DFT results

According to LDA on rescaled PBEsol geometries, the step along [010] on the (100) surface of Mo (Im-3m) (unreconstructed, one layer high, from the vicinal (501) surface with terraces 7.8 Å wide) (remark: the same calculation in r2SCAN+rVV10 missed its lab check; not converged with the slab's thickness or the k-mesh) has a formation energy per step-edge period of 46 meV and a step energy per unit length of 14.8 meV/Å.

According to LDA on rescaled PBEsol geometries, the ledge along [011] on the (100)-oriented surface of iridium (Fm-3m) (obtained from the unreconstructed stepped (11 -1 1) surface with single-layer steps and 14.9 Å terraces) (remark: the same calculation in r2SCAN+rVV10 missed its lab check; not converged with the slab's thickness or the k-mesh) has a formation energy per step-edge period of 223 meV and a step energy per unit length of 82.4 meV/Å.